At the HSE06 level, Hf on In's site next to Mo on In's site in bixbyite In2O3 [Ia-3] (remark: Hf_In–Mo_In(+4) may not be converged; shallow levels aren't counted) shows an upper limit of the stable charge-state range of 4 e.
At the HSE06 level, Zn on Al's site in alpha-Al2O3 [R-3c] (remark: shallow levels aren't counted) shows an upper limit of the stable charge-state range of 1 e and a minimum stable charge of -1 e.
According to HSE06, the Sn–Ba complex (SnHf–BaHf) in monoclinic hafnium oxide [#14] (remark: the host may rearrange around Ba_Hf–Sn_Hf(+1); a lower state of Ba_Hf–Sn_Hf(+1) may be missing; shallow levels aren't counted) has an upper limit of the stable charge-state range of 1 e.
According to HSE06, Ta on Mo's site next to a vacancy of S in 2H-MoS2 [P63/mmc] (remark: shallow levels aren't counted) has an upper limit of the stable charge-state range of -1 e and a minimum stable charge of -2 e.